Computed values

Formula & System & Theory & Remark & Result \\
\hline
(101) surface of α-cristobalite SiO$_2$ with a single-silanol density of 4.9 nm⁻² & Sn atom (in C6H18N3O3Sn; bonded to 3 N, and to O of the surface) of the adsorbed product of the step O-Sn(NMe2)3* + O3 → O-Sn(NMe2)2(NMeCH2-OOOH)* (earlier: Sn(NMe2)4 binds at O-H and loses NMe2 as HNMe2), surface coverage 0.61 nm⁻² & HSE06 ΔSCF on r2SCAN+rVV10 geometries & not checked against measurements; the product may have lower forms & core-level Sn 3d5/2 binding-energy shift (relative to Sn bonded to 4 N in gaseous Sn(NMe2)4) 1.38 eV \\
clean (100) surface of silicon with p(2×2) ordering of buckled dimers & Sn atom (bonded to 4 N) of intact adsorbed Sn(NMe2)4, surface coverage 0.85 nm⁻² & HSE06 ΔSCF on r2SCAN+rVV10 geometries & not checked against measurements; at best metastable, as a reacted form is lower; less sure, as electrons probably drifted into a level that the hole pulls down & core-level Sn 3d5/2 binding-energy shift (relative to Sn bonded to 4 N in gaseous Sn(NMe2)4) 0.11 eV \\
clean rutile-SnO$_2$(110) slab & surface Sn atom (bonded to 6 O; 1.2 Å below the surface's top heavy atom; one of 6 alike) & PBEsol ΔSCF on r2SCAN+rVV10 geometries & its lab check passed, but had no case like this & core-level Sn 3d5/2 binding-energy shift (relative to the substrate's own line) -0.49 eV \\